First-principles data

Q: What does r2SCAN give for Co2Be9B (R3m)?
A: The crystal density is 3.81 g/cm³, the signed distance to the hull of all other phases (positive above) is -10 meV atom⁻¹, the cohesive energy of the solid is 4.35 eV atom⁻¹ and the density of states at the Fermi level is 0.19 per eV per atom.